First-principles data

Calculations on tetragonal Zr5TiIn4 (P4/mmm, tetragonal) with DFT (r2SCAN) yield a shear modulus G of 43.5 GPa, a Young's modulus of 114 GPa, a ν of 0.31, a density of 7.36 g cm⁻³, a bulk modulus of 99.6 GPa and a universal anisotropy index A^U of 2.4.